Nb4P5 (I4/m, No. 87) by MACE-MPA-0 (machine-learned potential) => lowest optical phonon at the zone centre (negative if imaginary) 51.36 cm⁻¹
Bi2SbAsS6Se2 (P1) by PET-MAD-S 1.6 (machine-learned potential) => lowest optical phonon at the zone centre (negative if imaginary) 35.84 cm⁻¹
Ni6PtPd (Fm-3m) by EAM (force field) => lowest optical phonon at the zone centre (negative if imaginary) 81.16 cm⁻¹
TaWIrNi5 (Amm2, No. 38) by PBEsol => lowest optical phonon at the zone centre (negative if imaginary) 93.73 cm⁻¹
CrPd2Ag6 (C2/m) by MACE-MPA-0 (machine-learned potential) => lowest optical phonon at the zone centre (negative if imaginary) 88.89 cm⁻¹
ZnIrBr6 (R-3, No. 148) by SevenNet-l3i5 (machine-learned potential) => lowest optical phonon at the zone centre (negative if imaginary) 55.73 cm⁻¹
Sr2CN2Cl2 (P-3m1) by PBEsol => lowest optical phonon at the zone centre (negative if imaginary) 21.60 cm⁻¹
C12H4I4O2S4 (P-1, No. 2), at 8 GPa by r2SCAN+rVV10 => lowest optical phonon at the zone centre (negative if imaginary) 58.90 cm⁻¹
VRhCoNi (Pmmm, No. 47) by PBEsol => lowest optical phonon at the zone centre (negative if imaginary) 151.2 cm⁻¹
Zn6SnSiNF (F-43m, No. 216) by HSE06 => lowest optical phonon at the zone centre (negative if imaginary) -141.1 cm⁻¹
KMgAsO4 (I-4) by PBEsol => lowest optical phonon at the zone centre (negative if imaginary) 87.28 cm⁻¹, mean electronic relative permittivity 2.403, long-wavelength refractive index (mean over directions) 1.550, birefringence (extraordinary less ordinary index) -0.004
Cs2CuAuCl6 (I4/mmm, No. 139) by MACE-MPA-0 (machine-learned potential) => lowest optical phonon at the zone centre (negative if imaginary) 25.85 cm⁻¹
GaAl2P3 (P3m1, No. 156), +1.6% uniaxial strain along [0001] by r2SCAN => lowest optical phonon at the zone centre (negative if imaginary) 89.80 cm⁻¹
Zr2FeN (P63/mmc, No. 194) by r2SCAN (remark: doubtful) => lowest optical phonon at the zone centre (negative if imaginary) 60.90 cm⁻¹
CO2 (Pbcn, No. 60), at 1.5 GPa by CHGNet 0.3.0+D3(BJ) (machine-learned potential) => lowest optical phonon at the zone centre (negative if imaginary) 42.64 cm⁻¹
PdCu4Ag (F-43m, No. 216) by MACE-MPA-0 (machine-learned potential) => lowest optical phonon at the zone centre (negative if imaginary) 61.52 cm⁻¹
Sr2RuPbO6 (P4/mmm, No. 123) by SevenNet-l3i5 (machine-learned potential) => lowest optical phonon at the zone centre (negative if imaginary) -175.2 cm⁻¹
Pb4ZnSeTe4 (I4/mmm, No. 139) by SevenNet-l3i5 (machine-learned potential) => lowest optical phonon at the zone centre (negative if imaginary) -122.9 cm⁻¹
AgTl5 (P4/mmm, No. 123) by PBEsol => lowest optical phonon at the zone centre (negative if imaginary) 17.31 cm⁻¹
Ga4P2AsSb (P3m1, No. 156) by SevenNet-l3i5 (machine-learned potential) => lowest optical phonon at the zone centre (negative if imaginary) 44.14 cm⁻¹
Mn4FePtNi4 (P4/m, No. 83) by LDA => lowest optical phonon at the zone centre (negative if imaginary) 84.38 cm⁻¹
Ag4Hf2Se5S (Pm, No. 6) by PET-OMat-S (machine-learned potential) => lowest optical phonon at the zone centre (negative if imaginary) 11.88 cm⁻¹
Ta2Nb4As3P3 (Cm, No. 8) by PET-OMAD-S (machine-learned potential) => lowest optical phonon at the zone centre (negative if imaginary) 102.5 cm⁻¹
AgLi2PSe4 (I-42m, No. 121) by PET-MAD-S 1.6+D3(BJ) (machine-learned potential) => lowest optical phonon at the zone centre (negative if imaginary) 38.62 cm⁻¹
YGa3 (Pm-3m, No. 221), -3% biaxial strain in the (001) plane by PBEsol => lowest optical phonon at the zone centre (negative if imaginary) 83.31 cm⁻¹
Rb3NiH6 (Fm-3m) by N12 => lowest optical phonon at the zone centre (negative if imaginary) 77.42 cm⁻¹
Fe6GaTl (P4/mmm, No. 123) by PBEsol => lowest optical phonon at the zone centre (negative if imaginary) 93.06 cm⁻¹
Cu2HgZrS2Te2 (C2, No. 5) by PET-OMat-S (machine-learned potential) => lowest optical phonon at the zone centre (negative if imaginary) 36.34 cm⁻¹
Ti2FeIr2PdAl2 (P-4m2) by PBEsol => lowest optical phonon at the zone centre (negative if imaginary) 97.86 cm⁻¹
Pb6Si3C (I-4m2) by PET-OMat-S (machine-learned potential) => lowest optical phonon at the zone centre (negative if imaginary) -26.45 cm⁻¹
Yb3PbC (Pm-3m) by SevenNet-0 (machine-learned potential) => lowest optical phonon at the zone centre (negative if imaginary) 28.62 cm⁻¹
B2NSb, freestanding sheet by r2SCAN => lowest optical phonon at the zone centre (negative if imaginary) 123.4 cm⁻¹